Computed values

When antiperovskite AuCa$_{3}$N (compare: mixture) is calculated with BEEF-vdW, the BEEF-vdW formation energy is -0.785 eV per atom, the σ(ΔE$_{f}$) over the BEEF-vdW ensemble is 0.240 eV per atom, the spread of ΔE = E − E(competing-phase mixture) is 22 meV/atom and the ensemble fraction with E < E(competing-phase mixture) is 37 %.
When BaLi$_{2}$I$_{4}$ (#125) (compare: mixture) is calculated with BEEF-vdW, the BEEF-vdW formation energy is -1.510 eV per atom, the σ(ΔE$_{f}$) over the BEEF-vdW ensemble is 0.097 eV per atom, the spread of ΔE = E − E(competing-phase mixture) is 45 meV/atom and the ensemble fraction with E < E(competing-phase mixture) is 56 %.